Calculated properties

Crystal & System & Functional & Remark & Barrier to hop into a neighbouring Ti vacancy [eV] \\
\hline
Na on Ti's site in amorphous Ti35Al15N50 & mean over sites & PBEsol on r²SCAN geometries & not checked against measurements; a learned potential made the glass; only 1 site gave a value; sites were chosen for an easy hop of the host's atom & 0.20 \\